First-principles data

crystal & symmetry & case & method & ε$_{⊥}$ (normal to the (10$\bar{1}$0) plane) [%] \\
\hline
rhombohedral Al$_{4}$C$_{3}$ & - & -2% (10$\bar{1}$0) biaxial strain & r²SCAN & 1.057 \\
CdZn$_{4}$S$_{2}$Te$_{3}$ & R3m, no. 160 & +0.8% (10$\bar{1}$0) biaxial strain & HSE06 & -0.642 \\
PdCoO$_{2}$ delafossite & - & -1.6% (10$\bar{1}$0) biaxial strain & r²SCAN & 1.339 \\
delafossite AgAlO$_{2}$ & R$\bar{3}$m, no. 166 & +0.75% (10$\bar{1}$0) biaxial strain & r²SCAN & -0.363 \\
Sc$_{4}$Au$_{3}$In & R$\bar{3}$m, no. 166 & -1% (10$\bar{1}$0) biaxial strain & r²SCAN & 1.008 \\
Zn$_{5}$S$_{3}$SeTe & R3m, no. 160 & +1.5% (10$\bar{1}$0) biaxial strain & r²SCAN & -1.135 \\
InAlN$_{2}$ & R3m, no. 160 & +0.8% (10$\bar{1}$0) biaxial strain & r²SCAN & -0.599 \\